DFT results

LaAuO2 (lanthanum gold oxide) in Immm, orthorhombic, temperature: 300 K / DFT (r2SCAN) / lattice thermal conductivity 9.7 W/(m K) / isotopically pure lattice thermal conductivity 9.7 W/(m K) / lattice thermal conductivity in 100 nm grains 5.2 W/(m K) / lattice thermal diffusivity 5.1 mm²/s / isochoric heat capacity 1.89 MJ/(m³ K) / heat capacity weighted anharmonic linewidth percent of frequency 1.8
rhombohedral Al4C3, temperature: 600 K / DFT (r2SCAN) / lattice thermal conductivity (a) 13 W/(m K) / lattice thermal conductivity (b) 13 W/(m K) / lattice thermal conductivity (c) 12 W/(m K)
Bi4VTe7 (bismuth vanadium telluride) in P-3m1, trigonal, temperature: 300 K / r2SCAN+rVV10 / lattice thermal conductivity 1.5 W/(m K) / isotopically pure lattice thermal conductivity 1.5 W/(m K) / lattice thermal conductivity in 100 nm grains 1.1 W/(m K) / lattice thermal diffusivity 1.2 mm²/s / isochoric heat capacity 1.23 MJ/(m³ K) / heat capacity weighted anharmonic linewidth percent of frequency 2.0
Ca3BiP (calcium bismuth phosphide) in Pnma, orthorhombic, temperature: 300 K / r2SCAN+rVV10 / lattice thermal conductivity (a) 1.2 W/(m K) / lattice thermal conductivity (b) 1.4 W/(m K) / lattice thermal conductivity (c) 1.2 W/(m K)
Ge1 O4 Sr2 in I4/mmm, tetragonal, temperature: 300 K / DFT (r2SCAN) / lattice thermal conductivity 9.6 W/(m K) / isotopically pure lattice thermal conductivity 9.7 W/(m K) / lattice thermal conductivity in 100 nm grains 6.1 W/(m K) / lattice thermal diffusivity 3.7 mm²/s / isochoric heat capacity 2.59 MJ/(m³ K) / heat capacity weighted anharmonic linewidth percent of frequency 2.2
Zr2Pd2InBi in I-42d, at 600 K / DFT (r2SCAN) / lattice thermal conductivity (a) 3.8 W/(m K) / lattice thermal conductivity (b) 3.8 W/(m K) / lattice thermal conductivity (c) 3.7 W/(m K)
CaAl2As2 (calcium aluminum arsenide) in R-3m, rhombohedral, temperature: 600 K / DFT (r2SCAN) / lattice thermal conductivity 6.4 W/(m K) / isotopically pure lattice thermal conductivity 6.4 W/(m K) / lattice thermal conductivity in 100 nm grains 4.8 W/(m K) / lattice thermal diffusivity 3.7 mm²/s / isochoric heat capacity 1.74 MJ/(m³ K) / heat capacity weighted anharmonic linewidth percent of frequency 1.9
Cs2Pt3S4 in Fmmm, at 300 K / r2SCAN+rVV10 / lattice thermal conductivity 3.4 W/(m K) / isotopically pure lattice thermal conductivity 3.5 W/(m K) / lattice thermal conductivity in 100 nm grains 2.7 W/(m K) / lattice thermal diffusivity 2.4 mm²/s / isochoric heat capacity 1.46 MJ/(m³ K) / heat capacity weighted anharmonic linewidth percent of frequency 1.1